First-principles data

DFT (LDA) gives trigonal ZnSnSSe in P3m1 (remark: doubtful: the gap is so narrow that the bands may be inverted) a mean electron effective mass of 0.36 m_e.

MACE-MPA-0 (machine-learned potential) gives tetragonal Ga3P2As in I-4m2 an elastic constant C44 of 52.07 GPa, a Poisson's ratio (Hill average) of 0.272, a Vickers hardness (empirical estimate) of 6.320 GPa, a longitudinal speed of sound in a polycrystal of 5.511 km/s, a transverse speed of sound in a polycrystal of 3.084 km/s and an elastic Debye temperature of 366.1 K.

DFT (PBEsol) gives monoclinic SnSiO4 in C2/c a volume of 18 Å³/atom.

PET-OMAD-S (machine-learned potential) predicts that rhombohedral SnGe4SiN8 in R3m has a volume of 10 Å³/atom.

MACE-MPA-0 (machine-learned potential) predicts that monoclinic Ni2PtCo in P2/m has a lowest optical phonon at the zone centre (negative if imaginary) of 87.46 cm⁻¹.

DFT (PBEsol) predicts that tetragonal Al5P4As in I-4 (under biaxial strain of -3% in the (001) plane) (remark: without LO-TO splitting) has a highest zone-center phonon frequency of 452 cm-1.

DFT (r2SCAN) gives monoclinic SnMg2SiN4 in C2 (under biaxial strain of +3.6% in the (001) plane, other dimensions fixed) a mean distance to the nearest neighbour of 1.928 Å, a shortest distance from Mg to its first shell of neighbours of 2.120 Å and a longest distance from Mg to its first shell of neighbours of 2.209 Å.

PBEsol+U gives tetragonal HgLi6O4 in P4_2/nmc a computed smallest direct gap of 1.932 eV.